{"compound": "a-Ga-Zn-O (cation ratio Ga:Zn = 1:2)", "system": "H atom (neighbours Zn at 1.81 Å (which has 4 O); nearest O at 2.17 and 2.25 Å) with the most spin in its sphere at interstitial H (charge 0; as H on metal; nearest metals Zn at 1.8 Å, Zn at 2.3 Å, Zn at 2.4 Å, Ga at 2.7 Å and Ga at 2.8 Å)", "method": "LAK on r²SCAN geometries", "remark": "a learned potential made the glass; the structure isn't a minimum in HSE06; this form is never the stable one in HSE06", "isotropic ¹H hyperfine coupling [MHz]": 1007, "principal ¹H hyperfine value (smallest in size) [MHz]": 1001, "principal ¹H hyperfine value (middle in size) [MHz]": 1009, "principal ¹H hyperfine value (largest in size) [MHz]": 1012}